Calculated properties

Compound	Space group	Functional	Result
CrNi6Ge	P4/mmm	AM05	electronic density of states near the Fermi level (within about 0.2 eV) 0.945 states/eV per atom; spin polarization near the Fermi level 61.13 %; largest on-site spin moment 1.601 Bohr magnetons
CoRu3Cu4	P4mm	PBEsol+SOC	electronic density of states near the Fermi level (within about 0.2 eV) 0.808 states/eV per atom